r2SCAN+D4 run on 1T-GeTe2 (P-3m1) finished: T_vis (daylight, 10 nm thick film) = 35 %, width of the hyperbolic energy window = 0.00 eV, CIE 1976 a,b chroma = 3, L* colour parameter = 72, a* (CIE 1976 L*a*b*) = -2, b* component in CIE L*a*b* color space = 3
DFT-r2SCAN run on HfSF (P213) finished: T_vis (daylight, 10 nm thick film) = 78 %, plasmonic FOM (−Re ε/Im ε) at 633 nm = 0.00, reflectance R at λ = 633 nm = 13 %, reflectance difference between polarizations at 633 nm = 0 points, avg. imaginary dielectric constant from band-to-band transitions (800–2500 nm) = 16.7, ⟨σ_abs⟩/V over the 700–1350 nm band for a small sphere in H₂O = 20.0 μm² per μm³